Computed values

At the PBEsol level, a neutral F vacancy in YLuF6 (Fm-3m) (32-atom cell) shows a net spin moment of the cell of 1 μB and a largest spin moment on one atom of 0.078 μB.

At the r2SCAN level, neutral antisite Nb on the Na sublattice (14-fold site) in Na3NbS2Se2 (Fmm2, orthorhombic) (32-atom cell) shows a net spin moment of the cell of 2 μB and a largest spin moment on one atom of 1.005 μB.

At the r2SCAN level, a neutral O vacancy defect (next to 2 Al and 1 V) in AlVO4 (P2/c, monoclinic) (24-atom cell) shows a net spin moment of the cell of 2 μB and a largest spin moment on one atom of 0.754 μB.

According to PBEsol, a neutral P vacancy defect (site 3 of 3) in Ga4P3Sb (P3m1, trigonal) (32-atom cell) (remark: doubtful) has a net spin moment of the cell of 0.447 μB and a largest spin moment on one atom of 0.042 μB.

At the r2SCAN level, substitutional Zn on the Zr site in zircon (ZrSiO4) (1 in 6) shows a net spin moment of the cell of 1.998 μB and a largest spin moment on one atom of 0.170 μB.

At the r²SCAN+D3(BJ)-ATM level, a neutral V vacancy in a sheet of MgV2O2F8 (26-atom cell) shows a net spin moment of the cell of 1 μB and a largest spin moment on one atom of 0.496 μB.

At the vdW-DF-C09 level, Nb substituting for Bi in GeBi2Te4 (R-3m) (1 in 8) shows a net spin moment of the cell of 2 μB and a largest spin moment on one atom of 1.551 μB.

According to HSE06, neutral antisite P on the Mg sublattice in MgAgP (F-43m, cubic) (24-atom cell) (remark: doubtful) has a net spin moment of the cell of 0.000 μB and a largest spin moment on one atom of 0.000 μB.